- amorphous H12Si108 (a-Si:H, 10 at.% H), reaction Si-Si + H2 → Si-H + H-Si of one molecule with one Si-Si bond, at one 2.37 Å bond picked for a low transition state, with the attacked Si bonded to 4 Si, and the leaving Si to 4 Si at angles of 84°, 121° and 131° to the bond, in the product: r2SCAN+rVV10 (remark: a learned potential made the glass) net charge on the attacked Si by Bader partitioning 0.66 e, q_Bader(leaving Si) 0.54 e, net Bader charge on the reacting molecule's attacking H -0.63 e, partial charge (Bader) on the transferred H -0.65 e
- amorphous SiOCN with 11% H (modelled as Si40O40N18C10H14), reaction Si-O + H2O → Si-OH + H-O of one molecule with one Si-O bond, at one 1.62 Å bond picked as typical, with the attacked Si bonded to 3 O and 1 N, and the leaving O to 2 Si at an angle of 120° to the bond, with the molecule beside it, before it reacts: r2SCAN+rVV10 (remark: the glass is a bond-switching model) net charge on the attacked Si by Bader partitioning 3.21 e, q_Bader(leaving O) -1.64 e, AIM charge on the oxygen atom from the reactant molecule -1.26 e, partial charge (Bader) on the transferred H 0.65 e
- hydrogenated amorphous silicon carbide (SiC:H) with 42% H (modelled as Si40C44H60), reaction Si-Si + HCl → Si-Cl + H-Si of one molecule with one Si-Si bond, at one 2.49 Å bond picked for a low product, with the attacked Si bonded to 1 H, 2 C and 1 Si, and the leaving Si to 3 C and 1 Si at angles of 98°, 107° and 135° to the bond, in the product: r2SCAN+rVV10 (remark: the glass is a bond-switching model) net charge on the attacked Si by Bader partitioning 2.79 e, q_Bader(leaving Si) 2.69 e, AIM charge on the chlorine atom from the reactant molecule -0.78 e, partial charge (Bader) on the transferred H -0.68 e
- silicon oxycarbide (amorphous, 9 at% C, 0 at% H, model formula Si42C10O64), reaction Si-O + H2 → Si-H + H-O of one molecule with one Si-O bond, one 1.63 Å bond taken as typical, in a 134° Si–O–Si linkage with 4 O on the attacked Si and 2 Si on the leaving-group O, once the product has formed: r2SCAN+rVV10 (remark: the glass is a bond-switching model) net charge on the attacked Si by Bader partitioning 3.12 e, q_Bader(leaving O) -1.52 e, net Bader charge on the reacting molecule's attacking H -0.66 e, partial charge (Bader) on the transferred H 0.69 e